DFT results

| crystal | space group | functional | lowest optical phonon at the zone centre (negative if imaginary) [cm⁻¹] |
|---|---|---|---|
| Pt6AgZn | P4/mmm | PET-OMAD-S (machine-learned potential) | 76.90 |